According to optB88-vdW, Lu2Al2GaN5 (R-3m) has a volume per atom of 10.8 Å3/atom.